## orthorhombic MgPt4Ni3Pd [Fmm2, no. 42]
DFT-HSE06 results
remark: doubtful
mixing energy relative to MgPt4Pd4 and MgPt4Ni4 in the I4/mmm structure: -38.92 meV/atom